DFT results

* subsurface interstitial B under the Ru(10-11) surface, 1.5 B atoms/nm², most stable site 2.15 to 4.3 Å deep: rev-vdW-DF2 frozen-host frequency of the lowest-lying of the three vibrational modes of the boron atom 640 cm^-1, median of the three boron vibration frequencies in the rigid-lattice approximation 680 cm^-1, highest of the three B normal-mode frequencies in a rigid host 698 cm^-1